Computed values

Calculations on Bi6SeO12 [R-3] with r2SCAN meta-GGA yield a shear elastic modulus of 18 GPa and a Young modulus of 49 GPa.
With r2SCAN meta-GGA, we obtain for Ca$_{23}$CeW$_{7}$PoO$_{48}$ [P$\bar{1}$] a cell volume per atom of 13.1 A^3/atom.
With r2SCAN+rVV10, we obtain for LaNbO$_{4}$ (10$\bar{2}$) [P2$_{1}$/c] a γ$_{surf}$ of 1.10 J/m2.
With RPBE, we obtain for the (001) surface of Mg5Pt6Pb [P4/nmm] a hydrogen adsorption energy calculated with the RPBE functional of 0.07 eV.
Calculations on Pt$_{2}$ThO$_{6}$ [P$\bar{3}$1m] with r2SCAN meta-GGA yield a theoretical band gap of 2.19 eV.
Calculations on a neutral Hf vacancy in YHf$_{6}$Pt$_{7}$Ge$_{7}$ [R3] (hafnium chemical potential at its upper limit) with r2SCAN meta-GGA yield an E$_{form}$ of 4.67 eV.
Calculations on Sr$_{27}$O$_{26}$Te [Fm$\bar{3}$m] with r2SCAN meta-GGA yield a net spin moment of 0.00 μ_B/atom.
With HSE06 hybrid DFT, we obtain for CaSmAlTiO6 [Pc] (remark: 4f levels left out) a theoretical smallest direct gap of 4.96 eV and a theoretical band gap with SOC of 4.94 eV.
With r2SCAN meta-GGA, we obtain for Sm$_{2}$O$_{2}$(CO$_{3}$) [Pbcn] a shear elastic modulus of 47 GPa and a Young modulus of 122 GPa.
Calculations on Li$_{4}$Ta$_{7}$PoO$_{22}$ [R$\bar{3}$] with r2SCAN meta-GGA yield an enthalpy of formation of -2.74 eV per atom.
Calculations on the (10-12) surface of Ta2Co3Al [P63/mmc] with r2SCAN meta-GGA yield a work function Φ of 4.09 eV.
With r2SCAN meta-GGA, we obtain for Sr3Cu2O6 [I4/mmm] an enthalpy of formation of -1.98 eV per atom.
With r2SCAN meta-GGA, we obtain for Y5Ni2Bi [I4/mcm] a cell volume per atom of 25.0 A^3/atom.
With PET-MAD corrected by r2SCAN, by classical dynamics, we obtain for Ba$_{2}$CO$_{4}$ [Pnma] (element: O, temperature: 1200, vacancies: 2) (remark: an upper limit, from simulated cells that differ widely) a log₁₀ D*(O) (value or upper bound, 1200 K, 2% O vacancies, MD with a DFT-corrected MLIP) of -7.94 cm²/s.
Calculations on ZnSnP$_{2}$ [P$\bar{3}$m1] with r2SCAN meta-GGA yield a net spin moment of 0.00 μ_B/atom.
With r2SCAN meta-GGA, we obtain for Cu$_{2}$GaS$_{3}$ (100) [Imm2] (remark: on (100), nearest to Cu and S) a r2SCAN activation energy for dissociation of adsorbed H$_{2}$O of 1.35 eV, a r2SCAN E$_{act}$ for surface dissociation of H$_{2}$O (gas-phase initial state) of 0.76 eV, a final-state energy for H$_{2}$O dissociation onto adjacent sites (r2SCAN) of 0.75 eV and a DFT-r2SCAN transition-state energy for bond cleavage in H$_{2}$O of 0.76 eV.
With r2SCAN+rVV10, we obtain for Ir$_{7}$N$_{2}$ [P$\bar{3}$m1] an enthalpy of formation of 0.28 eV per atom.
Calculations on In$_{6}$AsP$_{5}$ [P3m1] with r2SCAN+rVV10 yield a density of 4.91 g cm⁻³, an E$_{hull}$ (compound itself excluded from the hull) of 9 meV atom⁻¹ and a cohesive energy of 3.40 eV per atom.
With r2SCAN+U, we obtain for NaNd$_{3}$CuHf(SO$_{4}$)$_{4}$(TeO$_{3}$)$_{4}$ [P1] (remark: 4f moments left out; the magnetic order is undecided) a max. atomic moment of 0.73 Bohr magnetons, a μ_0M_s of 0.02 T and a ferromagnetic stabilization energy relative to the lowest competing magnetic order of 0.0 meV per magnetic atom.
With r2SCANh, we obtain for TlCuMg$_{17}$Cd$_{5}$S$_{24}$ [P1] an enthalpy of formation of -1.38 eV per atom.
With r2SCAN+U, we obtain for Mn$_{8}$TiSi$_{15}$O$_{40}$ [P$\bar{1}$] an enthalpy of formation of -2.80 eV per atom.
Calculations on AgBi3 [Imm2] with r2SCAN+rVV10 yield a cell volume per atom of 28.8 A^3/atom.
With r2SCAN meta-GGA, we obtain for Na$_{2}$La$_{2}$Cu(BO$_{3}$)$_{3}$ [Ima2] an enthalpy of formation of -2.70 eV per atom.
With HSE06 hybrid DFT, we obtain for Cs2Li2ZrS4 [P42/mcm] a theoretical band gap of 3.95 eV.